Simulation summary

When amorphous Ca0.7Al0.3O0.84N0.21 on GaN is calculated with r2SCAN with hybrid band edges (remark: a learned potential made the glass; this method failed a lab check: barrier for electrons), the conduction-band offset ΔEc (Ca₀.₇Al₀.₃O₀.₈₄N₀.₂₁ relative to GaN) is 1.209 eV.
When fcc Ag (100) on top of 4H SiC (101̄0) is calculated with r2SCAN+rVV10 with HSE06 band edges (remark: this method failed a lab check: a barrier's change between two metals on one substrate), the Schottky barrier height for electrons is 1.91 eV and the Schottky barrier height for holes is 1.23 eV.
We ran r2SCAN+rVV10 with HSE06 band edges on β′-NbRu (101) on top of cubic Si (110) (remark: this method failed a lab check: a barrier's change between two metals on one substrate) and found that its Schottky barrier height for electrons is 0.46 eV and its Schottky barrier height for holes is 0.65 eV.
We ran r2SCAN+rVV10 with HSE06 band edges on C40 TaGe₂ (0001) on top of rhombohedral KLaS₂ (0001) (remark: this method failed a lab check: a barrier's change between two metals on one substrate) and found that its Schottky barrier height for electrons is 3.07 eV and its Schottky barrier height for holes is 0.37 eV.